second transition state in the aqueous cleavage of the Si-B bond of Si(OH)3-BH3⁻ (a cluster model of boron-doped silicon) by HF, 3 further explicit waters, etchant at 1 mol/L, direct path with no adduct; at this point: Si-F forms and Si-B breaks by B3LYP-D4/C-PCM -> Si–B(leaving group) distance 2.606 Å, magnitude of the imaginary frequency ν‡ 167 1/cm, bond-forming Si–F distance 2.456 Å, forming bond–leaving group bond angle 174 deg
second intermediate in the aqueous cleavage of the Si-B bond of Si(OH)3-BH3⁻ (a cluster model of boron-doped silicon) by water, 3 further explicit waters, in pure water, direct path with no adduct; at this point: with the bond whole by B3LYP-D4/C-PCM -> Si–B(leaving group) distance 2.548 Å